Calculated properties

Formula & Symmetry & System & Functional & Result \\
\hline
alpha-PbO2-type MgF2 & - & interstitial Ga & r²SCAN, against HSE06's band edges & donor energy level below the bottom of the conduction band 2.28 eV; acceptor energy level E_A measured from the top of the valence band 9.13 eV; energy separation between the deepest defect level and the nearest band edge 4.24 eV \\
MgCd4Se5 & I-4, tetragonal & - & HSE06 & calculated minimum direct energy gap 1.89 eV; calculated SOC-corrected band gap 1.75 eV; density 5.08 g/cm^3; decomposition energy (negative if stable) 2 meV atom⁻¹ \\
TlAgCdTe3 & Cm, monoclinic & - & HSE06 & calculated minimum direct energy gap 0.27 eV; calculated SOC-corrected band gap 0.08 eV \\
LiNbO3-type ZnSnO3 & R3c, rhombohedral & - & PBEsol & mean atomic volume 11.3 A^3/atom \\
In18Mo2O30(SO6) & P-3, trigonal & - & HSE06 & calculated SOC-corrected band gap 3.00 eV; density 6.98 g/cm^3; decomposition energy (negative if stable) 102 meV atom⁻¹ \\
Sc2SnTe & Cmcm, orthorhombic & - & r²SCAN+rVV10 & mean atomic volume 24.3 A^3/atom \\
SrCa3Ag4 & Pmm2, orthorhombic & neutral missing Ca atom, Ca-rich limit & r²SCAN & formation enthalpy 1.85 eV \\
Pb4Zr3TiO12 & Pm & - & the study of doping limits (r²SCAN, against HSE06's band edges) & n-type Fermi-level limit below E_C 1.14 eV \\
Sc22Ge20B & I4mm, tetragonal & treated as non-magnetic & r²SCAN & mean atomic volume 19.0 A^3/atom \\
LiSr4Ag3 & Pmm2, orthorhombic & - & r²SCAN+rVV10 & net magnetic moment μ 0.00 μB/atom \\
Pt2Bi3As & Pm & no spin & r²SCAN & ΔE_f -0.28 eV per atom \\
InSiTe3 & R-3 & (0001) surface & HSE06, as a correction to r²SCAN+rVV10 & ionization potential from the HSE06 hybrid functional 5.71 eV; electron affinity (EA) from the HSE06 hybrid functional 4.38 eV \\